Th2S3-type titanium(III) oxide, Pb_Ti (site 2 of 2), 1 out of 16 by r2SCAN -> substitutional energy 8.06 eV
W₂MoVO₈ [Cmmm], (010) face, 10.2-Å-thick slab by PBEsol (remark: doubtful) -> total magnetic moment per atom 0.01 μ_B/atom
SbVS₄ [P2/m], sheet, 1L nanosheet by r2SCAN+rVV10 (remark: doubtful: it includes the strain energy of another functional's geometry) -> enthalpy of formation -0.57 eV per atom
Mg₂Pd₂In₃ [C2/m], (100) face, 9.1-Å-thick slab by HSE06 -> electronic density of states near the Fermi level (within about 0.2 eV) 0.297 states/eV per atom
CaV₂Ga₄ [I4/mmm] by PET-OMAD-S (machine-learned potential) -> volume 15.9 Å3/atom
ZnN₆ [P1], P_N (site 5 of 8), 1 out of 24 by HSE06 -> substitutional energy 0.62 eV
Hf₄ZnInC₂ [P6̄m2] by r2SCAN -> electronic density of states near the Fermi level (within about 0.4 eV) 0.441 states/eV per atom
TiWMoAl [F4̄3m], V_W×, 32-atom cell, μi = μi(pure element) by SCAN (remark: doubtful: it includes the strain energy of another functional's geometry) -> E_form 1.80 eV
Ta₂NbSiC₄ [P3m1], Ge_C (next to 1 Nb and 3 Ta), 1 out of 16 by r2SCAN -> substitutional energy 2.79 eV
strontium hexafluorotitanate [R3̄m], (112̄0) face, 3.6-Å-thick slab by LDA (remark: doubtful: it includes the strain energy of another functional's geometry) -> specific surface energy 0.40 J/m^2
BaSn₂O₃ [C2], V_Ba× (4-fold site), 36-atom cell, μi = μi(pure element) by PBEsol -> E_form 6.64 eV
CaNi₄Al₈ [C2/m], Ca_Ni×, 26-atom cell, μi = μi(pure element) by r2SCAN+rVV10 -> E_form 4.89 eV
α-boron, Ni_B (7-fold site), 1 out of 48 by PBEsol+DMFT -> largest paramagnetic-state d-shell local moment at long times 0.134 Bohr magnetons, maximum instantaneous local moment of a d shell 1.047 Bohr magnetons
CmAs [Fm3̄m], (001) face, 8.7-Å-thick slab by r2SCAN -> theoretical band-gap energy 0.00 eV
AuTlS₂ [P4/mbm], (100) face, 11.1-Å-thick slab by r2SCAN+SOC -> E_vac − E_VBM 5.26 eV
ZrAuGa [P6̄m2], (112̄0) face, 4.3-Å-thick slab by optB88-vdW -> electronic density of states near the Fermi level (within about 0.2 eV) 1.276 states/eV per atom